Calculations on rhombohedral Ca<sub>2</sub>AcPaSe<sub>6</sub> (R3, rhombohedral) with r2SCAN+rVV10 yield an avg. Bader charge (Ca) of 1.51 e, an avg. Bader charge (Ac) of 2.04 e, an avg. Bader charge (Pa) of 2.22 e and an avg. Bader charge (Se) of -1.21 e. Calculations on orthorhombic Sc<sub>2</sub>Rh<sub>5</sub>Sn (Pbam, orthorhombic) with r2SCAN meta-GGA yield an avg. Bader charge (Sc) of 1.60 e, an avg. Bader charge (Rh) of -0.73 e and an avg. Bader charge (Sn) of 0.43 e.